Computed values

According to r2SCAN, harmonic, cubic LiSc3O4 [Pm-3m, No. 221] has a lowest optical phonon at Γ (negative if imaginary) by r2SCAN of 225 cm⁻¹, a highest phonon at Γ without the LO shift by r2SCAN of 521 cm⁻¹, a lowest phonon among the waves that double the cell (negative if imaginary) by r2SCAN of 160 cm⁻¹, a most imaginary phonon (negative, or 0 if there is none) by r2SCAN of 0 cm⁻¹, a top of the phonon spectrum by r2SCAN of 521 cm⁻¹ and a mean phonon frequency by r2SCAN of 351 cm⁻¹.
According to r2SCAN+rVV10, harmonic, triclinic SnAsS [P-1, No. 2] has a lowest optical phonon at Γ (negative if imaginary) by r2SCAN of 56 cm⁻¹, a highest phonon at Γ without the LO shift by r2SCAN of 352 cm⁻¹, a lowest phonon among the waves that double the cell (negative if imaginary) by r2SCAN of 20 cm⁻¹, a most imaginary phonon (negative, or 0 if there is none) by r2SCAN of 0 cm⁻¹, a top of the phonon spectrum by r2SCAN of 355 cm⁻¹ and a mean phonon frequency by r2SCAN of 169 cm⁻¹.
According to r2SCAN, harmonic, hexagonal Ti3CdC2 [P63/mmc, No. 194] (element: Cd, at: M) has a lowest optical phonon at Γ (negative if imaginary) by r2SCAN of 48 cm⁻¹, a highest phonon at Γ without the LO shift by r2SCAN of 655 cm⁻¹, a lowest phonon among the waves that double the cell (negative if imaginary) by r2SCAN of 28 cm⁻¹, a most imaginary phonon (negative, or 0 if there is none) by r2SCAN of 0 cm⁻¹, a top of the phonon spectrum by r2SCAN of 697 cm⁻¹ and a mean phonon frequency by r2SCAN of 357 cm⁻¹.
According to r2SCAN, harmonic, cubic La12Ni6Pb [Im-3, No. 204] has a lowest optical phonon at Γ (negative if imaginary) by r2SCAN of 23 cm⁻¹, a highest phonon at Γ without the LO shift by r2SCAN of 158 cm⁻¹, a lowest phonon among the waves that double the cell (negative if imaginary) by r2SCAN of 21 cm⁻¹, a most imaginary phonon (negative, or 0 if there is none) by r2SCAN of 0 cm⁻¹, a top of the phonon spectrum by r2SCAN of 158 cm⁻¹ and a mean phonon frequency by r2SCAN of 78 cm⁻¹.
At the r2SCAN+rVV10, harmonic level, α-beryllium dichloride [Ibam, No. 72] shows a lowest optical phonon at Γ (negative if imaginary) by r2SCAN of 79 cm⁻¹, a highest phonon at Γ without the LO shift by r2SCAN of 694 cm⁻¹, a lowest phonon among the waves that double the cell (negative if imaginary) by r2SCAN of 38 cm⁻¹, a most imaginary phonon (negative, or 0 if there is none) by r2SCAN of 0 cm⁻¹, a top of the phonon spectrum by r2SCAN of 709 cm⁻¹ and a mean phonon frequency by r2SCAN of 294 cm⁻¹.
At the r2SCAN, harmonic level, monoclinic Zr2Au [C2/m, No. 12] (element: Au) shows a lowest optical phonon at Γ (negative if imaginary) by r2SCAN of 56 cm⁻¹, a highest phonon at Γ without the LO shift by r2SCAN of 214 cm⁻¹, a lowest phonon among the waves that double the cell (negative if imaginary) by r2SCAN of 32 cm⁻¹, a most imaginary phonon (negative, or 0 if there is none) by r2SCAN of 0 cm⁻¹, a top of the phonon spectrum by r2SCAN of 219 cm⁻¹ and a mean phonon frequency by r2SCAN of 128 cm⁻¹.
At the r2SCAN, harmonic level, orthorhombic LiMnHfSe4 [Imma, No. 74] shows a lowest optical phonon at Γ (negative if imaginary) by r2SCAN of 47 cm⁻¹, a highest phonon at Γ without the LO shift by r2SCAN of 352 cm⁻¹, a lowest phonon among the waves that double the cell (negative if imaginary) by r2SCAN of 24 cm⁻¹, a most imaginary phonon (negative, or 0 if there is none) by r2SCAN of 0 cm⁻¹, a top of the phonon spectrum by r2SCAN of 352 cm⁻¹ and a mean phonon frequency by r2SCAN of 162 cm⁻¹.
According to r2SCAN, harmonic, monoclinic Ag2ZnSiSe2S2 [C2, No. 5] has a lowest optical phonon at Γ (negative if imaginary) by r2SCAN of 43 cm⁻¹, a highest phonon at Γ without the LO shift by r2SCAN of 492 cm⁻¹, a lowest phonon among the waves that double the cell (negative if imaginary) by r2SCAN of 19 cm⁻¹, a top of the phonon spectrum by r2SCAN of 516 cm⁻¹, a mean phonon frequency by r2SCAN of 184 cm⁻¹ and a ratio of the lowest phonon gap's upper edge to its lower (1 if there is no gap) by r2SCAN of 1.08.
According to r2SCAN, harmonic, SrHfO3 [Pnma] has a lowest optical phonon at Γ (negative if imaginary) by r2SCAN of 87 cm⁻¹, a highest phonon at Γ without the LO shift by r2SCAN of 814 cm⁻¹, a lowest phonon among the waves that double the cell (negative if imaginary) by r2SCAN of 61 cm⁻¹, a most imaginary phonon (negative, or 0 if there is none) by r2SCAN of 0 cm⁻¹, a top of the phonon spectrum by r2SCAN of 814 cm⁻¹ and a mean phonon frequency by r2SCAN of 298 cm⁻¹.
At the r2SCAN, harmonic level, YMgIn [P-62m] shows a lowest optical phonon at Γ (negative if imaginary) by r2SCAN of 94 cm⁻¹, a highest phonon at Γ without the LO shift by r2SCAN of 277 cm⁻¹, a lowest phonon among the waves that double the cell (negative if imaginary) by r2SCAN of 46 cm⁻¹, a most imaginary phonon (negative, or 0 if there is none) by r2SCAN of 0 cm⁻¹, a top of the phonon spectrum by r2SCAN of 285 cm⁻¹ and a mean phonon frequency by r2SCAN of 146 cm⁻¹.
According to r2SCAN, harmonic, Ca3Pd2Zn9 [Immm] has a lowest optical phonon at Γ (negative if imaginary) by r2SCAN of 52 cm⁻¹, a highest phonon at Γ without the LO shift by r2SCAN of 225 cm⁻¹, a lowest phonon among the waves that double the cell (negative if imaginary) by r2SCAN of 30 cm⁻¹, a most imaginary phonon (negative, or 0 if there is none) by r2SCAN of 0 cm⁻¹, a top of the phonon spectrum by r2SCAN of 229 cm⁻¹ and a mean phonon frequency by r2SCAN of 135 cm⁻¹.
According to r2SCAN, harmonic, monoclinic La2Rh2Ge [C2/c, No. 15] has a lowest optical phonon at Γ (negative if imaginary) by r2SCAN of 50 cm⁻¹, a highest phonon at Γ without the LO shift by r2SCAN of 197 cm⁻¹, a lowest phonon among the waves that double the cell (negative if imaginary) by r2SCAN of 26 cm⁻¹, a most imaginary phonon (negative, or 0 if there is none) by r2SCAN of 0 cm⁻¹, a top of the phonon spectrum by r2SCAN of 198 cm⁻¹ and a mean phonon frequency by r2SCAN of 102 cm⁻¹.
At the r2SCAN, harmonic level, Hf2TaSi2 [P4/mbm] (element: Hf) shows a lowest optical phonon at Γ (negative if imaginary) by r2SCAN of 101 cm⁻¹, a highest phonon at Γ without the LO shift by r2SCAN of 454 cm⁻¹, a lowest phonon among the waves that double the cell (negative if imaginary) by r2SCAN of 72 cm⁻¹, a most imaginary phonon (negative, or 0 if there is none) by r2SCAN of 0 cm⁻¹, a top of the phonon spectrum by r2SCAN of 454 cm⁻¹ and a mean phonon frequency by r2SCAN of 223 cm⁻¹.
According to r2SCAN, harmonic, rhombohedral Ti5Si2N3 [R-3m, No. 166] (element: Si) has a lowest optical phonon at Γ (negative if imaginary) by r2SCAN of 108 cm⁻¹, a highest phonon at Γ without the LO shift by r2SCAN of 593 cm⁻¹, a lowest phonon among the waves that double the cell (negative if imaginary) by r2SCAN of 60 cm⁻¹, a most imaginary phonon (negative, or 0 if there is none) by r2SCAN of 0 cm⁻¹, a top of the phonon spectrum by r2SCAN of 606 cm⁻¹ and a mean phonon frequency by r2SCAN of 355 cm⁻¹.
According to r2SCAN, harmonic, Ag2GeO3 [Cmc21] has a lowest optical phonon at Γ (negative if imaginary) by r2SCAN of -29 cm⁻¹, a highest phonon at Γ without the LO shift by r2SCAN of 805 cm⁻¹, a lowest phonon among the waves that double the cell (negative if imaginary) by r2SCAN of -38 cm⁻¹, a most imaginary phonon (negative, or 0 if there is none) by r2SCAN of -38 cm⁻¹ and a top of the phonon spectrum by r2SCAN of 826 cm⁻¹.
According to r2SCAN, harmonic, wurtsalt ZnZrN2 [P3m1, No. 156] (element: Zn) has a lowest optical phonon at Γ (negative if imaginary) by r2SCAN of 100 cm⁻¹, a highest phonon at Γ without the LO shift by r2SCAN of 688 cm⁻¹, a lowest phonon among the waves that double the cell (negative if imaginary) by r2SCAN of 59 cm⁻¹, a most imaginary phonon (negative, or 0 if there is none) by r2SCAN of 0 cm⁻¹, a top of the phonon spectrum by r2SCAN of 735 cm⁻¹ and a mean phonon frequency by r2SCAN of 340 cm⁻¹.